With DD-RSH-CAM, we obtain for C14H8S2 [P21/c] (under 8 GPa) a calculated smallest direct gap of 3.156 eV.